Q: What does PBEsol on HSE06 geometries give for the Zr_{Hf}–Zr_{Hf} center in monoclinic hafnium oxide [P21/c, monoclinic] (charge -1, spin 1/2, about C1 symmetry, nucleus: Hf with 7 O at 2.05 to 2.24 Å, 3.43 Å from the atom with the most spin) (remark: hardly checked against measurements for such a metal; the isotropic part lacks core polarization)?
A: The isotropic hyperfine coupling constant of ¹⁷⁷Hf is 15.1 MHz and the axial part (A∥ − A_iso)/2 of the ¹⁷⁷Hf hyperfine tensor is -0.90 MHz.